Calculated properties

Formula & Symmetry & System & Theory & Result \\
\hline
Co3Sn7 & Im-3m & - & DFT-HSE06 & electronic density of states near the Fermi level (within about 0.4 eV) 0.284 states/eV per atom \\
CoAuSn2 & P-3m1 & Cu substituting for Au, 16.7% Cu & DFT-HSE06 & electronic density of states near the Fermi level (within about 0.4 eV) 0.400 states/eV per atom \\
intermetallic WCr$_4$Al & F-43m, cubic & neutral interstitial He atom (He$_{i}$), 24-atom supercell & DFT-r2SCAN & electronic density of states near the Fermi level (within about 0.4 eV) 0.631 states/eV per atom \\
SrCuMnSe3 & P21/m & neutral Sr vacancy, 24-atom cell & DFT-PBEsol & electronic density of states near the Fermi level (within about 0.4 eV) 0.427 states/eV per atom; spin polarization near the Fermi level 52.36 %; total spin magnetic moment of the cell 13.99 μB; largest single-site spin moment (m$_{max}$) 3.540 μB \\